Relaxed structures from a DFT study of In on As's site near the interface of HfO2 on In-terminated InAs(001)

They can include metastable forms and reference structures, such as a clean host or a free molecule. Learned potentials proposed many of the starting structures, and made any amorphous part.

A periodic cell (As39H2Hf42In49O95, charge +2), relaxed in r2SCAN:
227
Lattice="12.2171 0 0 0 12.2171 0 -0.5656 0.4822 28.2393" pbc="T T T"
In 0.318 9.671 0.059
In 0.17 2.65 0.437
In 3.136 0.573 0.602
In 9.326 11.996 0.568
In 2.85 6.616 0.671
As 10.882 7.991 1.674
As 1.442 4.632 1.753
As 4.647 8.121 1.75
As 10.494 1.67 1.923
In 6.503 3.941 1.939
As 7.439 10.804 1.891
As 1.646 10.957 1.944
As 4.883 1.719 2.265
In 12.025 6.102 3.228
In 9.128 9.27 3.243
In 12.128 0.096 3.4
In 3.023 3.208 3.405
In 5.876 6.536 3.446
In 8.851 3.16 3.457
In 2.981 9.323 3.472
In 6.122 12.22 3.711
As 10.512 4.669 4.845
As 1.384 7.661 4.779
As 1.44 1.677 4.878
As 4.513 4.796 4.91
As 7.633 7.799 4.876
As 10.586 10.779 4.883
As 7.629 1.568 5.148
As 4.488 10.741 5.088
In -0.104 3.182 6.392
In 9.071 6.213 6.43
In 2.898 6.273 6.446
In -0.077 9.227 6.36
In 2.926 0.151 6.457
In 6.017 3.193 6.462
In 6.079 9.245 6.529
In 9.168 12.233 6.573
As 10.596 7.75 7.926
As 1.436 10.754 7.912
As 10.66 1.646 7.975
As 4.426 1.703 7.957
As 1.367 4.742 7.96
As 7.511 4.754 7.964
As 4.474 7.738 7.965
As 7.588 10.753 8.071
In 9.091 3.214 9.405
In 5.954 12.345 9.432
In 2.897 3.224 9.488
In 5.966 6.24 9.525
In -0.127 6.289 9.532
In 2.97 9.278 9.498
In -0.081 12.254 9.455
In 9.107 9.182 9.575
As 7.519 1.698 10.838
As 1.367 1.64 10.941
As 4.369 4.794 11.033
As 10.502 4.775 11.006
As 10.723 10.674 11.029
As 4.51 10.785 11.005
As 7.484 7.729 11.093
As 1.414 7.815 11.07
In 9.008 12.24 12.203
In 6.041 3.274 12.348
In -0.204 3.16 12.413
In 2.921 12.339 12.405
In 6.032 9.316 12.649
In 8.989 6.233 12.655
In 2.86 6.302 12.657
In 0.067 9.337 12.793
As 4.54 1.68 13.723
As 10.264 1.693 13.734
As 1.337 4.56 14.045
As 7.778 10.802 13.962
As 7.337 4.702 14.17
As 10.661 7.638 14.16
As 4.328 7.931 14.201
As 1.575 11.063 14.246
In 6.046 12.35 15.141
In 11.863 0.423 15.29
In 3.145 3.155 15.325
In 8.56 2.772 15.481
In 11.611 5.537 15.491
In 5.572 6.083 15.557
In 9.482 9.415 15.676
In 3.242 9.704 15.945
O 11.15 10.772 15.99
O 10.153 4.148 16.101
O 5.146 10.807 16.21
O 3.964 4.856 16.278
O 6.643 1.691 16.501
O 2.856 1.716 16.734
O -0.09 1.968 16.795
H 8.304 9.313 16.905
O 9.429 1.75 17.144
O 1.598 9.207 17.307
O 8.526 6.536 17.536
O 10.979 8.328 17.523
O -0.344 5.332 17.673
O 5.636 6.351 17.708
Hf -0.231 10.094 17.701
Hf 10.749 3.23 17.806
O 4.132 9.034 17.83
Hf 1.486 1.643 18.058
Hf 5.686 10.352 18.143
Hf 5.83 1.73 18.321
Hf 4.003 5.226 18.26
O 0.837 11.904 18.292
Hf 10.306 6.692 18.417
O 7.517 11.451 18.446
O 10.135 10.889 18.52
O 4.787 3.353 18.59
O 4.867 12.227 18.57
Hf 9.081 0.507 18.727
O 2.376 3.896 18.676
O 7.023 8.919 18.756
O 2.41 6.477 18.87
Hf 7.194 6.875 18.896
O 9.77 4.593 19.134
Hf 2.59 8.658 19.09
O 0.15 3.065 19.194
O 7.542 1.988 19.291
Hf 0.788 5.12 19.453
O 10.029 2.13 19.608
Hf 8.657 9.979 19.63
O 0.462 9.576 19.667
O 2.583 1.249 19.752
O 9.101 7.766 19.782
O 2.885 10.544 19.794
O 7.219 5.079 19.929
O 11.783 6.823 19.928
O 5.387 10.349 20.22
Hf 8.421 3.518 20.288
O 4.245 7.918 20.261
Hf 3.445 3.09 20.364
Hf 1.196 11.464 20.413
O 4.547 5.094 20.474
Hf 4.226 11.968 20.546
O 11.729 12.524 20.549
O 5.022 1.721 20.559
O 9.021 11.837 20.612
O 2.12 4.859 21.026
Hf 11.51 2.374 21.069
O 6.873 7.35 21.112
O 1.731 7.781 21.234
Hf -0.144 8.379 21.226
O 10.179 9.539 21.206
O -0.338 4.516 21.381
Hf 3.331 6.512 21.434
Hf 5.509 8.894 21.595
O 7.636 9.772 21.614
O 1.241 2.512 21.833
O 9.652 3.243 21.94
O 6.808 3.357 21.931
Hf 8.759 7.943 21.9
O 2.571 12.136 21.873
Hf 6.509 5.419 21.974
Hf 10.516 11.523 22.02
O 8.577 5.792 22.106
O 5.658 12.106 22.107
O 0.331 10.435 22.161
O 3.754 2.904 22.39
O 10.713 7.363 22.532
Hf 5.505 1.882 22.615
O 5.005 6.797 22.622
O 3.812 9.288 22.601
O 11.139 1.204 22.667
Hf 10.421 5.128 22.733
Hf 1.32 4.437 22.876
O 8.945 12.342 23.144
Hf 7.19 11.329 23.211
Hf 2.271 1.39 23.253
O 2.915 5.607 23.326
O 6.087 9.591 23.635
O 0.033 5.659 23.804
Hf 9.713 1.972 23.855
O 8.531 8.208 23.882
O 10.724 10.636 24.04
O 4.073 1.007 24.058
O 6.716 1.042 24.126
O 10.971 3.571 24.079
O 6.391 5.275 24.14
O 0.82 12.619 24.247
O 1.776 3.128 24.325
Hf 0.625 10.584 24.287
Hf 4.073 9.326 24.539
O 9.731 5.836 24.555
Hf 4.521 6.105 24.586
O 0.251 8.584 24.61
Hf 10.473 7.876 24.712
O 8.304 3.11 24.771
O 2.604 10.691 24.946
O 2.949 7.679 25.013
O 7.894 10.74 25.035
O 5.411 7.779 25.313
Hf 7.176 8.789 25.388
O 10.499 0.979 25.456
Hf 11.363 4.851 25.701
Hf 8.116 5.003 25.749
Hf 9.698 11.241 25.83
Hf 7.051 1.901 25.933
O 3.991 4.604 25.898
O 5.077 10.582 25.948
Hf 1.207 7.386 26.025
Hf 3.93 12.335 25.959
O 9.681 9.108 26.124
Hf 0.224 0.965 26.209
O 2.273 1.324 26.218
Hf 2.205 3.623 26.239
O 1.179 5.356 26.248
O 11.375 6.884 26.206
O -0.057 11.119 26.266
O 7.926 6.943 26.352
O 0.055 3.117 26.544
O 5.172 1.651 26.591
O 8.198 0.584 26.796
O 6.898 3.768 26.831
O 9.751 4.545 26.824
H 2.917 6.678 27.306
O 7.088 9.255 27.393
In 4.909 3.746 27.698
O 1.032 8.48 27.682
O 10.07 11.153 27.849
In 8.803 8.119 27.886
O 3.745 11.771 27.911
O 2.814 3.143 28.049
In 5.369 10.308 28.142
O 0.431 1.203 28.218

A periodic cell (As39H2Hf42In49O95, charge +1, net moment 1 μB), relaxed in r2SCAN:
227
Lattice="12.2171 0 0 0 12.2171 0 -0.5656 0.4822 28.2393" pbc="T T T"
In 11.817 3.166 0.303
In 9.299 11.894 0.503
In 3.037 0.159 0.778
In 2.698 6.72 0.812
As 1.246 4.714 1.777
As 10.911 8.155 1.827
As 10.544 1.541 1.863
As 4.623 8.078 1.853
As 7.357 10.839 1.872
As 4.696 1.849 1.995
In 6.66 4.001 1.954
As 1.573 10.755 2.25
In 2.89 3.199 3.334
In 11.907 6.178 3.322
In 8.986 9.266 3.295
In 8.903 3.049 3.385
In 5.853 6.345 3.45
In 12.104 0.09 3.502
In 5.916 0.159 3.542
In 3.043 9.194 3.68
As 1.373 1.716 4.927
As 10.419 4.647 4.868
As 4.317 4.768 4.945
As 1.306 7.638 4.912
As 7.497 7.78 4.906
As 10.458 10.804 4.913
As 7.495 1.593 5.075
As 4.492 10.824 5.109
In 5.897 3.214 6.426
In 12.023 3.203 6.427
In 8.965 6.211 6.428
In 12.036 9.263 6.386
In 2.861 0.163 6.475
In 2.796 6.211 6.541
In 6.022 9.268 6.546
In 9.014 12.274 6.553
As 10.511 7.74 7.931
As 1.361 10.77 7.927
As 10.552 1.644 7.969
As 4.366 1.708 7.978
As 1.26 4.714 8.049
As 7.405 4.745 7.96
As 4.397 7.749 7.97
As 7.517 10.767 8.105
In 8.998 3.218 9.396
In -0.17 12.269 9.449
In 2.836 3.208 9.524
In 5.888 6.25 9.524
In 2.889 9.272 9.5
In 5.879 12.348 9.451
In 11.998 6.302 9.562
In 9.042 9.184 9.576
As 7.463 1.685 10.852
As 1.286 1.631 10.957
As 10.408 4.774 11.007
As 10.671 10.663 11.034
As 4.435 10.778 11.006
As 4.305 4.798 11.052
As 7.422 7.727 11.092
As 1.339 7.819 11.092
In 8.96 12.225 12.208
In 5.999 3.282 12.342
In 11.931 3.17 12.406
In 2.844 12.321 12.404
In 5.968 9.313 12.634
In 8.929 6.24 12.658
In 2.791 6.305 12.672
In -0.002 9.334 12.82
As 4.505 1.65 13.683
As 10.219 1.671 13.739
As 1.246 4.564 14.035
As 7.728 10.777 13.964
As 7.327 4.677 14.157
As 10.577 7.644 14.197
As 4.29 7.934 14.191
As 1.525 11.052 14.265
In 6.005 12.338 15.125
In 3.098 3.144 15.236
In 11.82 0.415 15.303
In 8.519 2.724 15.487
In 11.532 5.533 15.507
In 5.582 6.083 15.5
In 9.394 9.425 15.719
In 3.229 9.706 15.938
O 11.078 10.764 15.999
O 10.079 4.134 16.119
O 3.909 4.888 16.079
O 5.143 10.796 16.222
O 6.676 1.686 16.447
O 2.757 1.697 16.626
O -0.139 1.991 16.775
H 8.239 9.297 16.993
O 9.421 1.703 17.158
O 1.567 9.225 17.294
O 8.421 6.519 17.624
O 10.896 8.339 17.575
O 11.789 5.353 17.684
O 5.603 6.324 17.653
Hf -0.265 10.096 17.698
Hf 10.709 3.215 17.809
O 4.122 9.034 17.809
Hf 1.458 1.683 18.011
Hf 3.864 5.274 18.081
Hf 5.661 10.356 18.169
Hf 5.821 1.802 18.263
O 4.688 3.353 18.326
O 0.8 11.925 18.253
Hf 10.227 6.694 18.468
O 10.116 10.899 18.544
O 7.514 11.388 18.47
O 4.886 12.276 18.498
O 2.273 3.903 18.565
Hf 9.062 0.488 18.749
O 2.29 6.526 18.706
Hf 7.074 6.801 18.973
O 6.891 8.871 18.975
O 9.735 4.581 19.14
Hf 2.568 8.665 19.068
O 0.103 3.078 19.19
O 7.535 2.016 19.255
Hf 0.758 5.15 19.428
O 10.015 2.109 19.627
O 0.464 9.612 19.645
Hf 8.64 9.945 19.644
O 2.574 1.259 19.681
O 9.005 7.749 19.831
O 2.898 10.574 19.755
O 11.74 6.847 19.953
O 4.348 5.101 20.072
O 7.222 5.068 20.068
O 4.327 7.904 20.192
O 5.334 10.448 20.247
Hf 3.447 3.21 20.253
Hf 8.456 3.484 20.3
O 5.024 1.881 20.441
Hf 1.217 11.507 20.353
Hf 4.225 12.114 20.461
O 11.715 12.523 20.521
O 8.987 11.82 20.655
O 2.121 4.921 20.997
Hf 11.541 2.361 21.074
O 1.818 7.853 21.11
Hf -0.082 8.408 21.218
O 10.215 9.527 21.157
O -0.304 4.53 21.372
Hf 3.437 6.513 21.405
O 6.86 7.304 21.441
Hf 5.612 8.908 21.494
O 7.673 9.766 21.647
O 1.256 2.53 21.79
O 2.626 12.158 21.826
O 5.774 12.321 21.924
O 9.721 3.224 21.972
O 6.967 3.292 22.013
Hf 8.86 7.971 21.957
Hf 10.533 11.511 22.009
O 8.848 5.857 22.051
O 0.368 10.457 22.125
O 3.735 2.941 22.305
Hf 6.867 5.31 22.271
O 4.971 5.641 22.527
Hf 5.508 1.955 22.587
O 10.828 7.451 22.608
O 11.229 1.157 22.683
Hf 10.547 5.102 22.773
O 4.184 8.077 22.781
Hf 1.385 4.467 22.873
Hf 7.181 11.433 23.139
Hf 2.318 1.449 23.202
O 9.018 12.343 23.216
O 2.717 5.855 23.346
O 5.671 10.031 23.292
O 0.063 5.665 23.809
Hf 9.802 1.959 23.882
O 8.587 8.126 23.931
O 4.098 1.029 24.042
O 10.723 10.532 23.957
O 6.752 1.113 24.073
O 11.118 3.52 24.105
O 1.85 3.163 24.321
O 6.815 5.401 24.317
Hf 0.644 10.569 24.258
O 1.004 12.613 24.307
Hf 4.482 6.197 24.423
Hf 4.181 9.278 24.534
O 9.834 5.775 24.64
O 0.365 8.57 24.648
Hf 10.572 7.858 24.741
O 2.657 10.566 24.729
O 8.462 3.099 24.864
O 7.868 10.636 24.915
O 5.654 7.804 25.089
O 3.123 7.666 25.261
O 10.594 0.963 25.459
Hf 7.361 8.715 25.539
O 4.127 4.696 25.694
Hf 11.555 4.833 25.679
Hf 8.2 4.992 25.806
Hf 9.743 11.228 25.753
Hf 7.081 1.871 25.946
O 5.061 10.435 25.991
Hf 3.944 12.293 25.962
Hf 1.292 7.421 26.124
O 9.663 9.077 26.113
O -0.125 11.071 26.106
Hf 0.332 1.024 26.19
O 1.287 5.353 26.195
O 11.477 6.864 26.234
Hf 2.373 3.621 26.334
O 2.42 1.458 26.365
O 8.071 6.894 26.539
O 5.334 1.268 26.588
O 8.284 0.524 26.695
O 0.192 3.082 26.715
O 6.918 3.738 26.817
O 10.015 4.494 26.999
H 2.806 6.685 27.479
O 7.155 9.22 27.489
In 5.048 4.61 27.676
O 1.027 8.608 27.712
O 10.085 11.094 27.79
O 3.607 11.548 27.848
In 8.936 8.157 28.023
O 0.524 0.529 28.057
O 3.14 3.775 28.062
In 5.322 10.211 28.177
In -0.097 10.473 28.23

A periodic cell (As39H2Hf42In49O95), relaxed in r2SCAN:
227
Lattice="12.2171 0 0 0 12.2171 0 -0.5656 0.4822 28.2393" pbc="T T T"
In 5.095 2.517 0.407
In 0.894 2.614 0.442
In 8.287 6.789 0.418
In 9.486 12.203 0.451
In 7.236 4.188 0.837
In 2.785 6.637 0.779
In 2.715 11.766 0.958
As 10.49 7.795 1.541
As 10.843 1.77 1.765
As 4.574 8.166 1.836
As 7.485 11.017 1.75
As 1.342 4.777 1.922
As 0.987 10.25 2.055
As 4.098 1.221 2.378
In 8.882 3.21 2.99
In 9.06 9.35 3.14
In 11.798 6.24 3.28
In 12.034 12.257 3.361
In 2.812 3.232 3.514
In 5.713 6.62 3.586
In 2.849 9.241 3.586
In 6.052 12.256 3.6
As 10.367 4.616 4.787
As 1.288 1.621 4.946
As 7.6 1.697 4.886
As 4.466 4.731 4.91
As 1.282 7.588 4.901
As 7.593 7.862 4.861
As 10.467 10.782 4.894
As 4.438 10.754 5.058
In 6.031 3.165 6.408
In 11.946 3.174 6.378
In 8.998 6.195 6.378
In 12.038 9.241 6.372
In 8.978 12.307 6.443
In 2.877 0.147 6.453
In 2.821 6.163 6.482
In 5.983 9.237 6.523
As 4.398 1.714 7.927
As 10.509 7.732 7.919
As 1.367 10.76 7.912
As 10.506 1.622 7.952
As 1.262 4.671 7.983
As 7.44 4.762 7.955
As 4.387 7.706 7.958
As 7.501 10.781 8.029
In 9.009 3.22 9.403
In -0.175 12.27 9.419
In 5.887 12.348 9.423
In 2.849 3.201 9.485
In 5.895 6.238 9.525
In -0.189 6.288 9.519
In 9.029 9.203 9.53
In 2.89 9.263 9.485
As 7.456 1.69 10.847
As 1.293 1.632 10.93
As 4.301 4.791 11.044
As 10.436 4.781 10.995
As 10.658 10.672 11.009
As 4.439 10.782 10.985
As 7.424 7.745 11.073
As 1.342 7.813 11.081
In 8.954 12.231 12.209
In 5.993 3.281 12.348
In 11.954 3.177 12.403
In 2.848 12.327 12.393
In 8.94 6.255 12.638
In 5.982 9.34 12.631
In 2.804 6.316 12.676
In -0.005 9.349 12.799
As 4.5 1.656 13.696
As 10.231 1.683 13.729
As 1.259 4.576 14.043
As 7.752 10.777 13.976
As 7.339 4.69 14.145
As 10.582 7.66 14.19
As 4.302 7.958 14.19
As 1.525 11.063 14.259
In 6.03 12.352 15.125
In 11.829 0.447 15.316
In 3.117 3.172 15.26
In 8.538 2.738 15.49
In 11.541 5.559 15.514
In 5.612 6.115 15.505
In 9.445 9.404 15.792
In 3.245 9.736 15.954
O 11.087 10.806 16.028
O 10.089 4.156 16.115
O 3.935 4.925 16.077
O 5.155 10.829 16.236
O 6.692 1.714 16.439
O 2.769 1.728 16.648
O -0.121 2.026 16.778
H 8.182 9.34 16.962
O 9.442 1.723 17.163
O 1.579 9.28 17.309
O 8.432 6.583 17.647
O 10.888 8.388 17.558
O 11.794 5.4 17.683
O 5.625 6.378 17.654
Hf -0.248 10.152 17.731
Hf 10.722 3.25 17.815
O 4.137 9.071 17.824
Hf 1.468 1.721 18.036
Hf 3.879 5.335 18.083
Hf 5.673 10.399 18.193
Hf 5.837 1.844 18.263
O 4.717 3.407 18.322
O 0.799 11.971 18.281
Hf 10.238 6.75 18.497
O 7.525 11.431 18.504
O 4.901 12.321 18.505
O 2.295 3.955 18.558
O 10.12 10.923 18.585
O 2.3 6.581 18.687
Hf 9.078 0.523 18.772
Hf 7.086 6.855 19
O 6.903 8.924 19.017
O 9.743 4.627 19.13
Hf 2.582 8.71 19.092
O 7.554 2.061 19.246
O 0.12 3.124 19.188
Hf 0.776 5.2 19.426
O 10.033 2.152 19.623
O 2.605 1.327 19.695
O 0.48 9.645 19.659
Hf 8.636 10.002 19.721
O 2.915 10.631 19.754
O 9.022 7.808 19.866
O 11.763 6.899 19.951
O 7.237 5.124 20.081
O 4.368 5.168 20.061
Hf 3.486 3.264 20.242
O 4.335 7.965 20.216
Hf 8.459 3.539 20.297
O 5.348 10.508 20.264
O 5.056 1.934 20.437
Hf 1.234 11.53 20.403
Hf 4.249 12.174 20.478
O 11.756 0.352 20.575
O 9.012 11.893 20.698
O 2.149 4.967 20.985
Hf 11.535 2.424 21.087
O 1.834 7.89 21.124
O 10.222 9.582 21.203
Hf -0.064 8.455 21.252
O -0.285 4.581 21.361
Hf 3.464 6.563 21.442
O 6.87 7.359 21.491
Hf 5.621 8.964 21.523
O 7.675 9.82 21.704
O 1.225 2.545 21.832
O 2.655 12.199 21.841
O 5.829 12.398 21.933
O 6.973 3.333 22.028
O 9.707 3.313 21.95
Hf 8.869 8.029 22.026
O 8.854 5.93 22.073
O 0.412 10.466 22.133
Hf 10.55 11.565 22.054
O 3.728 2.961 22.289
Hf 6.886 5.354 22.316
O 4.978 5.652 22.522
Hf 5.513 2.013 22.609
O 10.86 7.494 22.615
O 11.098 1.242 22.667
Hf 1.402 4.527 22.85
Hf 10.556 5.154 22.781
O 4.221 8.114 22.816
Hf 2.301 1.465 23.241
O 5.6 10.142 23.267
Hf 7.126 11.493 23.265
O 2.744 5.899 23.367
O 9 12.312 23.363
O 0.08 5.669 23.813
Hf 9.751 2.018 23.942
O 8.665 8.211 24.004
O 10.815 10.629 23.967
O 4.12 1.098 24.05
O 11.027 3.565 24.115
O 0.878 0.416 24.206
O 6.668 1.116 24.188
O 1.809 3.199 24.278
O 6.752 5.464 24.333
Hf 0.709 10.591 24.305
Hf 4.585 6.194 24.464
O 9.843 5.844 24.607
O 0.439 8.575 24.64
Hf 4.25 9.332 24.583
O 2.731 10.668 24.741
O 8.294 3.147 24.796
Hf 10.641 7.866 24.776
O 7.835 10.612 25.039
O 5.763 7.906 25.091
O 3.234 7.7 25.311
O 10.589 1.007 25.47
O 4.138 4.652 25.615
Hf 9.693 11.286 25.645
Hf 11.521 4.804 25.739
Hf 7.472 8.652 25.725
Hf 8.308 5.015 25.839
Hf 7.003 2.048 26.024
O 5.101 10.587 26.007
Hf 3.962 12.384 25.972
O 2.377 1.404 26.113
Hf 2.491 3.671 26.145
Hf 1.369 7.346 26.058
O 9.973 9.225 26.125
Hf 0.332 0.973 26.195
O 1.346 5.32 26.181
O 11.55 6.844 26.226
O 0.062 11.099 26.208
O 0.199 3.068 26.539
O 8.149 6.914 26.542
O 8.176 0.696 26.701
O 5.156 1.614 26.784
O 9.946 4.514 26.865
O 7.188 3.802 27.073
H 2.909 6.606 27.475
O 6.914 9.006 27.647
O 1.014 8.437 27.691
O 10.041 11.284 27.668
O 3.577 11.587 27.842
In 11.475 9.722 27.94
O 2.537 3.431 28.104
O 0.594 1.027 28.188
In 5.327 10.309 28.198

A periodic cell (As39H2Hf42In49O95, charge -1, net moment 1 μB), relaxed in r2SCAN:
227
Lattice="12.2171 0 0 0 12.2171 0 -0.5656 0.4822 28.2393" pbc="T T T"
In 0.402 9.734 0.079
In 0.311 2.645 0.447
In 9.399 11.953 0.452
In 3.322 0.632 0.7
In 2.885 6.655 0.814
As 10.627 1.569 1.824
As 1.45 4.657 1.832
As 10.924 8.12 1.794
As 7.433 10.916 1.833
As 4.66 8.172 1.866
In 6.618 4.033 1.952
As 1.698 11.005 1.986
As 4.812 1.946 2.397
In 8.905 3.11 3.171
In 12.005 6.135 3.296
In 5.931 6.298 3.322
In 9.013 9.325 3.299
In 12.137 0.063 3.411
In 2.96 9.345 3.506
In 2.951 3.283 3.628
In 6.095 0.135 3.691
As 10.426 4.644 4.782
As 1.345 7.703 4.839
As 7.502 7.793 4.847
As 10.511 10.831 4.903
As 1.337 1.683 4.953
As 7.644 1.698 5.087
As 4.39 4.924 5.072
As 4.476 10.821 5.067
In 5.945 3.249 6.421
In 11.997 3.221 6.402
In 8.997 6.235 6.354
In 12.054 9.261 6.364
In 2.887 0.173 6.468
In 6.017 9.26 6.49
In 2.777 6.29 6.564
In 9.061 12.31 6.556
As 7.458 4.783 7.945
As 10.516 7.751 7.906
As 1.38 10.773 7.916
As 4.392 1.734 7.951
As 10.58 1.668 7.998
As 1.237 4.746 8.024
As 4.406 7.796 7.992
As 7.512 10.781 8.047
In 9.012 3.245 9.4
In -0.14 12.277 9.445
In 5.891 12.359 9.419
In 2.84 3.237 9.478
In 5.907 6.263 9.502
In 9.03 9.207 9.533
In 2.895 9.301 9.519
In 11.988 6.317 9.553
As 7.46 1.702 10.835
As 1.306 1.656 10.946
As 4.311 4.811 11.029
As 10.411 4.798 11.023
As 10.667 10.672 11.007
As 4.441 10.816 11.012
As 7.427 7.748 11.08
As 1.333 7.831 11.089
In 8.975 12.252 12.177
In 6.004 3.304 12.33
In 11.937 3.181 12.399
In 2.842 12.346 12.416
In 5.954 9.317 12.619
In 2.795 6.314 12.659
In 8.915 6.258 12.665
In -0.017 9.346 12.809
As 4.506 1.678 13.689
As 10.217 1.685 13.74
As 7.722 10.803 13.927
As 1.233 4.584 14.04
As 7.326 4.677 14.168
As 10.56 7.665 14.215
As 4.276 7.953 14.195
As 1.511 11.064 14.274
In 6.004 12.348 15.114
In 3.072 3.149 15.236
In 11.817 0.433 15.303
In 8.499 2.695 15.494
In 11.491 5.523 15.505
In 5.573 6.094 15.486
In 9.353 9.481 15.681
In 3.216 9.731 15.935
O 11.034 10.81 16.044
O 10.04 4.122 16.143
O 3.89 4.9 16.072
O 5.176 10.795 16.223
O 6.668 1.672 16.467
O 2.731 1.7 16.633
O -0.158 2.018 16.786
H 8.244 9.355 17.005
O 9.409 1.669 17.194
O 1.53 9.25 17.314
O 8.402 6.534 17.627
O 10.877 8.361 17.608
O 11.761 5.361 17.691
O 5.574 6.343 17.653
Hf -0.299 10.115 17.721
Hf 10.679 3.21 17.823
O 4.089 9.064 17.818
Hf 1.434 1.697 18.02
Hf 3.836 5.29 18.064
Hf 5.651 10.361 18.166
Hf 5.804 1.804 18.272
O 4.676 3.365 18.311
O 0.763 11.95 18.292
O 2.248 3.914 18.546
Hf 10.208 6.709 18.473
O 7.492 11.401 18.548
O 4.857 12.276 18.489
O 10.093 10.92 18.625
O 2.259 6.538 18.698
Hf 9.044 0.501 18.809
Hf 7.048 6.803 18.969
O 6.869 8.875 18.989
O 9.715 4.593 19.148
Hf 2.532 8.679 19.069
O 0.08 3.086 19.21
O 7.517 2.03 19.272
Hf 0.729 5.157 19.419
O 2.553 1.295 19.693
O 9.99 2.122 19.652
O 0.427 9.622 19.671
Hf 8.611 9.948 19.684
O 8.985 7.763 19.842
O 2.853 10.587 19.76
O 11.718 6.854 19.959
O 4.325 5.118 20.053
O 7.195 5.083 20.058
Hf 3.447 3.219 20.23
O 4.289 7.904 20.186
O 5.28 10.437 20.234
Hf 8.431 3.511 20.317
O 5.012 1.88 20.408
Hf 1.177 11.513 20.389
Hf 4.188 12.113 20.449
O 11.675 12.51 20.572
O 8.944 11.837 20.777
O 2.098 4.908 20.982
Hf 11.499 2.386 21.098
O 1.79 7.85 21.121
Hf -0.105 8.408 21.236
O 10.177 9.53 21.212
O -0.332 4.55 21.382
Hf 3.411 6.506 21.401
O 6.825 7.3 21.456
Hf 5.574 8.902 21.481
O 7.63 9.75 21.643
O 2.595 12.171 21.827
O 5.797 12.315 21.846
O 1.17 2.498 21.882
O 6.932 3.309 21.995
O 9.69 3.262 21.979
Hf 8.832 7.953 21.972
O 8.816 5.857 22.052
Hf 10.529 11.499 22.076
O 0.339 10.435 22.162
O 3.702 2.916 22.26
Hf 6.83 5.312 22.299
Hf 5.486 1.938 22.54
O 4.922 5.61 22.51
O 10.811 7.452 22.622
O 11.088 1.181 22.663
Hf 1.343 4.481 22.847
Hf 10.511 5.105 22.806
O 4.17 8.059 22.773
Hf 7.169 11.415 23.073
Hf 2.293 1.415 23.274
O 2.692 5.853 23.346
O 5.612 10.066 23.256
O 9.054 12.211 23.442
O 0.041 5.646 23.843
O 4.143 0.998 23.944
O 8.562 8.154 23.935
O 6.765 1.093 23.991
Hf 9.806 1.954 23.977
O 11.06 3.53 24.138
O 10.768 10.464 24.096
O 0.803 12.594 24.181
O 1.903 3.205 24.265
O 6.706 5.421 24.317
Hf 0.686 10.564 24.314
Hf 4.479 6.165 24.429
Hf 4.168 9.263 24.516
O 9.789 5.833 24.622
O 2.709 10.643 24.633
Hf 10.563 7.9 24.749
O 0.381 8.558 24.679
O 8.379 3.119 24.77
O 7.731 10.596 24.916
O 5.623 7.798 25.069
O 3.102 7.671 25.253
O 10.613 0.918 25.512
Hf 7.321 8.672 25.571
Hf 9.57 11.218 25.672
O 4.053 4.704 25.751
Hf 11.45 4.85 25.752
Hf 8.201 4.975 25.844
Hf 7.052 1.873 25.867
Hf 3.958 12.263 25.897
O 2.352 1.343 25.977
O 5 10.396 26.02
Hf 1.287 7.379 26.14
O 9.593 9.089 26.127
Hf 0.345 0.921 26.225
Hf 2.304 3.616 26.199
O 1.249 5.352 26.294
O 11.438 6.9 26.253
O 0.281 11.09 26.303
O 5.273 1.374 26.459
O 0.184 3.105 26.53
O 8.228 0.514 26.643
O 8.011 6.883 26.561
O 6.895 3.698 26.77
O 9.874 4.48 26.888
H 2.923 6.612 27.464
O 7.12 9.224 27.507
In 4.998 4.267 27.71
O 10.158 11.164 27.668
O 1.063 8.479 27.77
O 3.68 11.782 27.843
O 3.115 3.123 27.892
In 8.877 8.133 28.043
O 0.693 1.248 28.189
In 5.289 10.254 28.221
